DFT results

| formula | symmetry | method | computed Kane energy of the transition across the least direct gap [eV] |
|---|---|---|---|
| LiGaSi2SeS | P-3m1 | r²SCAN+rVV10 | 0.00 |
| Ba2Pb2ZrO6 | R-3 | DFT-r2SCAN | 0.18 |
| K3MgTiBr9 | P63 | DFT-r2SCAN | 0.01 |